Sn₆NbOF₁₅ (Cc) by r2SCAN -> per-atom electron population of the occupied O(2p) states 4.7, mean energy of the filled oxygen 2p states measured from the valence band edge -3.01 eV, per-atom electron population of the occupied F(2p) states 5.6, mean energy of the filled fluorine 2p states measured from the valence band edge -4.13 eV
lithium thallium fluoride Li₂TlF₅ (Cmcm) by r2SCAN -> per-atom electron population of the occupied Tl(6s) states 0.6, mean energy of the filled thallium 6s states measured from the valence band edge -4.68 eV, per-atom electron population of the occupied Tl(6p) states 0.5, mean energy of the filled thallium 6p states measured from the valence band edge -2.53 eV, per-atom electron population of the occupied F(2p) states 5.7, mean energy of the filled fluorine 2p states measured from the valence band edge -1.49 eV
C14H12Co3N2O12 (P-1) by r2SCAN+rVV10 -> per-atom electron population of the occupied N(2p) states 3.3, mean energy of the filled nitrogen 2p states measured from the valence band edge -5.45 eV, per-atom electron population of the occupied H(1s) states 0.5, mean energy of the filled hydrogen 1s states measured from the valence band edge -7.45 eV, per-atom electron population of the occupied Co(3d) states 7.2, mean energy of the filled cobalt 3d states measured from the valence band edge -1.89 eV
SrAl₃CmO₇ (Cmm2) by r2SCAN -> per-atom electron population of the occupied O(2p) states 5.2, mean energy of the filled oxygen 2p states measured from the valence band edge -2.45 eV